When V_O in amorphous Ga-Zn-O (Ga:Zn = 5:1 at. ratio) (avg. over sites) is calculated with HSE (remark: a learned potential made the glass; not checked against measurements; the RPA puts such levels lower in energy), the transition level ε(+2/0) measured down from the CBM is 0.51 eV, the energy separation EC − ET for the +2/0 transition, each charge state having made any downhill hop is 0.43 eV and the ε(+2/0) below the CBM, with both charge states at the same site is 0.68 eV.

We ran r2SCAN+rVV10 with PBEsol's Born charges and ε∞ on anatase TiO2 with 1 Ti replaced by Hf in a supercell of 8 formula units ((001) film at +2% biaxial strain, space group P2, the ideal anatase cell's axes a ≤ b, single domain at 0 K and fixed strain) (remark: this method missed its lab check; the cell is polar, so this may be a frozen ferroelectric's response) and found that its average total (electronic + ionic) dielectric constant is 67.5, its static dielectric constant perpendicular to the film is 31.4, its εa(0) is 85.4, its static εr along b is 85.4 and its static relative permittivity along the c axis is 31.5.

When the gas-phase dissociative electron attachment e⁻ + ZnMe(OSiH3) → Zn(OSiH3) + CH3⁻ is calculated with ωB97M-V//ωB97X-D3(BJ) (remark: not checked against measurements), the thermochemical threshold Eth(0 K) is 3.26 eV.

When monoclinic (P21/c) HfO2 with Fe on 18.8% of the cation sites and compensating vacancies on 4.69% of the O sites (stress-free, one quasi-random Hf26Fe6O61 cell) is calculated with GGA-PBEsol (remark: not checked against measurements), the minimum pseudocubic lattice parameter is 5.095 Å, the intermediate pseudocubic lattice parameter is 5.118 Å and the largest of the three pseudocubic cell lengths is 5.265 Å.

When [Fe(CN)(H2O)5]⁺(aq) + CN⁻(aq) ⇌ [Fe(CN)2(H2O)4](aq) + H2O (ligand, in any protonation state: cyanide) is calculated with LC-ωPBE-D3(BJ)/SMD//B3LYP-D4 with no outer waters (remark: the same calculation in ωB97M-V/SMD missed its lab check; the method's mean absolute error on like measurements is 8.8 log units), the log₁₀ K_bind (25 °C) is 8.5.

When randomly placed interstitial H atoms in rhodium (Rh) (space group No. 225) (5.8 defects per 100 lattice sites) is calculated with GGA-PBEsol, the shortest H–H distance is 2.68 Å, the closest H···Rh contact is 1.90 Å and the shortest Rh–Rh distance is 2.61 Å.

We ran PBEsol ΔSCF on r2SCAN+rVV10 geometries on a C atom (in a molecule with no bond to the surface; bonded to 3 H and C; one of 3 alike) of intact adsorbed NEt3 on amorphous SiO2 with 4.1 OH groups/nm² (adsorbed at an areal density of 0.69/nm²) (remark: its lab check passed, but had no case like this; one small patch, and a learned potential made the glass; the surface is metastable, as it has a lower form; at best metastable, as a reacted form is lower) and found that its C 1s XPS peak position on a binding-energy scale zeroed at the adsorbate-free surface's vacuum level and calibrated with one measured line is 290.34 eV.

When polar orthorhombic (Pca21) Hf0.5Zr0.5O2 with Ti on 6.25% of the cation sites ((001) film, biaxial strain ε = +1%, one quasi-random cation arrangement in a Hf15Zr15Ti2O64 cell) is calculated with r2SCAN+rVV10, the mean Bader net atomic charge on titanium is 2.36 e, the mean Bader net atomic charge on hafnium is 2.73 e, the mean Bader net atomic charge on zirconium is 2.69 e and the mean Bader net atomic charge on oxygen is -1.34 e.